{"compound": "SiH3OC(CH3)(CHC(CH3)(O))* on Rh(211)", "method": "detailed balance with unit sticking on optB88-vdW//rev-vdW-DF2", "remark": "the same calculation in rev-vdW-DF2 missed its lab check on binding energies; a lower, chelated state may have been missed", "log10 of the desorption rate constant in s⁻¹ (200 °C)": -6.8, "log10 of the desorption rate constant in s⁻¹ (300 °C)": -2.4, "log10 of the desorption rate constant in s⁻¹ (400 °C)": 0.7}
{"compound": "C2H2 adsorbed on the Mo(110) surface", "method": "detailed balance with unit sticking on r2SCAN+rVV10//rev-vdW-DF2", "remark": "the same calculation in rev-vdW-DF2 missed its lab check on binding energies", "log10 of the desorption rate constant in s⁻¹ (200 °C)": -30.1, "log10 of the desorption rate constant in s⁻¹ (300 °C)": -21.9, "log10 of the desorption rate constant in s⁻¹ (400 °C)": -16.1}
{"compound": "Al(acac)(CH3)2 adsorbed on Ru(0001)", "system": "acac: acetylacetonate", "method": "detailed balance with unit sticking on rev-vdW-DF2", "remark": "this method missed its lab check on binding energies; a pose with a barely broken bond is lower; some starts fell apart, so it may be short-lived", "log10 of the desorption rate constant in s⁻¹ (200 °C)": -3.2, "log10 of the desorption rate constant in s⁻¹ (300 °C)": 1.0, "log10 of the desorption rate constant in s⁻¹ (400 °C)": 4.0}
{"compound": "Si2H6(ads) on the mixed Mo–Si termination of tetragonal MoSi2(110)", "method": "detailed balance with unit sticking on optB88-vdW//rev-vdW-DF2", "remark": "the same calculation in rev-vdW-DF2 missed its lab check on binding energies; an adsorbate has partly split", "log10 of the desorption rate constant in s⁻¹ (200 °C)": -2.9, "log10 of the desorption rate constant in s⁻¹ (300 °C)": 0.6, "log10 of the desorption rate constant in s⁻¹ (400 °C)": 3.0}
{"compound": "Si-terminated C49-TiSi2(021) slab (cell edges a < c < b) with adsorbed SiCl2", "method": "detailed balance with unit sticking on r2SCAN+rVV10//rev-vdW-DF2", "remark": "the same calculation in rev-vdW-DF2 missed its lab check on binding energies", "log10 of the desorption rate constant in s⁻¹ (200 °C)": -9.1, "log10 of the desorption rate constant in s⁻¹ (300 °C)": -4.6, "log10 of the desorption rate constant in s⁻¹ (400 °C)": -1.5}
{"compound": "C2H4 adsorbed on Ir(211)", "method": "detailed balance with unit sticking on RPBE//rev-vdW-DF2", "remark": "the same calculation in rev-vdW-DF2 missed its lab check on binding energies", "log10 of the desorption rate constant in s⁻¹ (200 °C)": 3.0, "log10 of the desorption rate constant in s⁻¹ (300 °C)": 5.3, "log10 of the desorption rate constant in s⁻¹ (400 °C)": 7.0}
{"compound": "CH4* on NiSi(010) (Ni/Si termination, cell with b < a < c)", "method": "detailed balance with unit sticking on rev-vdW-DF2", "remark": "this method missed its lab check on binding energies", "log10 of the desorption rate constant in s⁻¹ (200 °C)": 11.4, "log10 of the desorption rate constant in s⁻¹ (300 °C)": 11.5, "log10 of the desorption rate constant in s⁻¹ (400 °C)": 11.5}